luzonite-type InGa3P4 in P-43m, no. 215 by SG4 => V/N 21.2 Å3/atom
TiCoCuGa in F-43m, no. 216, at p = 4 GPa by r²SCAN => mass density 8.066 g cm⁻³, nearest-neighbor distance averaged over all atoms 2.522 angstrom, average Cu-site bond length (12 nearest neighbors) 2.653 angstrom
Rh4Fe in I4/m, no. 87 by MACE-MPA-0 (machine-learned potential) (remark: not the ground state) => bulk modulus B 248 GPa
ZrTi3 in Cmcm, no. 63 by HSE => calculated band gap 0.00 eV; vs observed: Ti0.75Zr0.25 (alloy, α (hcp), P63/mmc): band gap = 0 eV (a metal, no gap)
Zr2Sn3S10 in P-3m1, no. 164 by rVV10 => lowest zone-centre optic mode frequency (negative when imaginary) 15.97 cm^-1
BaB2PbO6 in R-3, no. 148, (10-10) in-plane biaxial strain of +3%, no out-of-plane cell relaxation by r²SCAN => total energy per atom referenced to zero strain 15.07 meV/atom, ⟨σ_∥⟩ (tension positive) 5.434 GPa
ZnHgBi2As2 in Pm, no. 6 by HSE => calculated band gap 0.00 eV
Sc3NiAl4 in Im-3m, no. 229 by r²SCAN => calculated band gap 0.00 eV